Computed values

Within r2SCAN shifted to the HSE06 gap, LiScSi$_{2}$O$_{6}$ pyroxene (C2/c, monoclinic) is found to have a refractive index at long wavelengths of 1.67, an electronic permittivity of 2.80, a refractive index at 589 nm of 1.69, a birefringence at long wavelengths of 0.011, a birefringence at 589 nm of 0.013 and a Abbe number of 65. As measured, it has a refractive index of 1.71 (spodumene type, at 589 nm, middle principal value).